First-principles data

Task: estimate the r2SCAN meta-GGA result for Au9 Cu1 Mg2 in P4/mmm.
Answer: σ_abs/V for a small spherical nanoparticle in water at λ = 400–700 nm 26 μm²/μm³ and σ_abs/V for a small spherical nanoparticle in water at λ = 700–1350 nm 1.3 μm²/μm³

Q: What does r2SCAN meta-GGA give for Cs1 F6 Hg1 In1 in Imma?
A: The In NQCC (absolute value) is 131 MHz and the highest nuclear quadrupole resonance frequency of indium is 21.8 MHz.

Task: estimate the r2SCAN meta-GGA result for Al1 Y2 Zn3 in Cm.
Answer: (ρλ)_max (worst transport axis) 22.0 ×10⁻¹⁶ Ω m²

Q: What does HSE06 hybrid DFT give for Ga1 Mn1 Se5 Sr2 in Cmc2_1?
A: The calculated energy gap for one spin direction is 2.12 eV.

Task: estimate the r2SCAN with spin–orbit coupling result for Cs1 F4 I1 Pb2 in P4/mmm.
Answer: bandgap (r2SCAN, SOC included) 2.31 eV

Q: What does r2SCAN+rVV10 give for ordered Hg0.75Cd0.25S in Pmn2_1?
A: The electron effective mass is 0.05 m_0.

Q: What does r2SCAN+rVV10 give for Cu1 Fr1 Mg1 Se2 in Cmme?
A: The d_NN(Cu–Se) is 2.27 angstrom, the d_NN(Mg–Se) is 2.59 angstrom and the d_NN(Fr–Se) is 3.71 angstrom.

Task: estimate the r2SCAN meta-GGA result for In1 Mg5 Ni6 in Cmmm.
Answer: mean atoms-in-molecules (AIM) basin volume for Mg 5.4 Å^3, mean atoms-in-molecules (AIM) basin volume for Ni 20.4 Å^3 and mean atoms-in-molecules (AIM) basin volume for In 18.1 Å^3

Q: What does r2SCAN meta-GGA give for As2 Sc3 in P4/m?
A: The (ρλ)_max (worst transport axis) is 55.6 ×10⁻¹⁶ Ω m² and the current spin polarization is -18 %.

Q: What does r2SCAN shifted to the HSE06 gap give for Cs2 Np1 O6 Pt1 in I4/mmm?
A: The ordinary index n_o at 589 nm (E ⊥ c) is 3.53 and the index of refraction for c-polarized light (589 nm) is 1.92.

Q: What does r2SCAN meta-GGA give for Fe1 In5 La1 in P4/mmm (remark: metallic, and in good metals electrons carry most of the heat)?
A: The K/G is 1.65, the longitudinal wave velocity is 3.80 km/s, the shear sound velocity is 2.20 km/s, the average sound velocity is 2.44 km/s, the Debye temperature θ_D is 251 K and the minimum lattice thermal conductivity is 0.54 W/m·K.

Task: estimate the r2SCAN meta-GGA result for B1 Cu2 Ir3 Mg3 in P-62m.
Answer: density of states at the Fermi energy including spin-orbit interaction 0.36 per eV per atom and cohesive energy including spin-orbit coupling 4.59 eV atom⁻¹

Task: estimate the r2SCAN meta-GGA result for Al5 Ir1 Y1 in P4/mmm.
Answer: (ρλ)_max (worst transport axis) 36.0 ×10⁻¹⁶ Ω m²

Q: What does r2SCAN meta-GGA give for In1 Pd12 Y3 in P4/mmm?
A: The Bader partial charge averaged over Y sites is 1.73 e, the Bader partial charge averaged over Pd sites is -0.50 e and the Bader partial charge averaged over In sites is 0.84 e.

Task: estimate the r2SCAN meta-GGA result for Ag2 Cr3 S8 Ta1 in Pm.
Answer: density of states at the Fermi energy including spin-orbit interaction 0.21 per eV per atom

Task: estimate the r2SCAN meta-GGA result for Ge1 In1 Mg2 Rh4 in P4/mmm.
Answer: calculated E_gap 0.00 eV